{"formula": "Li4B3C5", "sg": "#25", "xc": "PBEsol", "mean atomic volume [Å^3/atom]": 7}
{"formula": "Tl2MgNiAl10F36", "sg": "#2", "xc": "r2SCAN", "mean atomic volume [Å^3/atom]": 12}
{"formula": "BiCuTe2", "sg": "#160", "xc": "PBEsol", "mean atomic volume [Å^3/atom]": 29}
{"formula": "HfGe2N4", "sg": "P-3m1", "xc": "r2SCAN", "mean atomic volume [Å^3/atom]": 12}
{"formula": "Ba3SrSc2Ta2O12", "sg": "#224", "xc": "HSEsol", "mean atomic volume [Å^3/atom]": 13}
{"formula": "Ba4CoOs2O12", "sg": "#166", "xc": "r2SCAN", "mean atomic volume [Å^3/atom]": 14}
{"formula": "AsP", "sg": "#160", "xc": "optB86b-vdW", "mean atomic volume [Å^3/atom]": 19}
{"formula": "CuTaW2Te6", "sg": "Cmc21", "xc": "r2SCAN", "mean atomic volume [Å^3/atom]": 25}
{"formula": "Pa2SnN2", "sg": "#139", "xc": "r2SCAN", "mean atomic volume [Å^3/atom]": 19}
{"formula": "PbPtSe3", "sg": "#63", "xc": "r2SCAN+rVV10", "mean atomic volume [Å^3/atom]": 23}
{"formula": "ZnSn3O7", "sg": "Pmn21", "xc": "r2SCAN", "mean atomic volume [Å^3/atom]": 12}
{"formula": "V3N", "sg": "P21", "xc": "r2SCAN", "mean atomic volume [Å^3/atom]": 11}
{"formula": "Cd4BeTe5", "sg": "#119", "xc": "r2SCAN+rVV10", "mean atomic volume [Å^3/atom]": 32}
{"formula": "LaMn2Ge2", "sg": "I4/mmm", "xc": "r2SCAN", "mean atomic volume [Å^3/atom]": 20}
{"formula": "LiCaCuSiS4", "sg": "#7", "xc": "r2SCAN", "mean atomic volume [Å^3/atom]": 20}
{"formula": "magnesium selenide", "sg": "#194", "xc": "r2SCAN+rVV10", "mean atomic volume [Å^3/atom]": 24}
{"formula": "KNaSb2O6", "sg": "#148", "xc": "r2SCAN", "mean atomic volume [Å^3/atom]": 14}
{"formula": "Sr3Pt3P8", "sg": "#217", "xc": "r2SCAN", "mean atomic volume [Å^3/atom]": 21}
{"formula": "3C-germanium carbide", "xc": "HSE06", "mean atomic volume [Å^3/atom]": 12}
{"formula": "BaS9", "sg": "#1", "xc": "r2SCAN", "mean atomic volume [Å^3/atom]": 30}
{"formula": "Re2OsIr", "sg": "#25", "xc": "r2SCAN", "mean atomic volume [Å^3/atom]": 14}
{"formula": "ZnIn2SnO6", "sg": "#146", "xc": "HSE06", "mean atomic volume [Å^3/atom]": 12}
{"formula": "CrBeC2", "sg": "#122", "xc": "r2SCAN", "mean atomic volume [Å^3/atom]": 10}
{"formula": "Cu9Sc5Se12", "sg": "#8", "xc": "r2SCAN+rVV10", "mean atomic volume [Å^3/atom]": 19}